DFT results

With DFT (r2SCAN), we obtain for the recoil ejection of HfF from the surface of rearranged form of amorphous HfO2 with F, then modified (O replaced by 2 F: 0.8 per nm²) (kick along the outward surface normal applied to HfF as a unit, 2 Hf-O and 5 Hf-F surface bonds, Hf 1.77 Å beneath the topmost atom, 1.19 nm² supercell, T = 0 K) (remark: a learned potential made the glass) an avg. Bader charge (bonded O neighbors, pre-kick) of -1.30 e.